Calculated properties

## La(SeO3)F (P21/c)
r2SCAN results
atomic volume: 15.2 Å3/atom

## Mg2Ga13 (R-3m)
r2SCAN results
atomic volume: 19.6 Å3/atom

## Rb2(HF)(BF4)F (Cm)
r2SCAN results
atomic volume: 15.3 Å3/atom

## Cu2PtGa (Pmmn)
r2SCAN results
atomic volume: 13.1 Å3/atom